Crystal  Space group  System  Theory  True stress at 1% tensile strain [GPa]  True stress at 2.5% tensile strain [GPa]  True stress at 5% tensile strain [GPa]  True stress at 7.5% tensile strain [GPa]  True stress at 10% tensile strain [GPa]  True stress at 10.3% tensile strain [GPa]
ruthenium metal  P63/mmc, hexagonal  ordered alloy with Ir substituting for 1 of 16 Ru atoms, neutral Ru15Ir cell of symmetry P-6m2, in tension along [0001], other stresses relaxed  DFT-PBEsol  6.00  14.4  27.2  37.9  46.0  45.7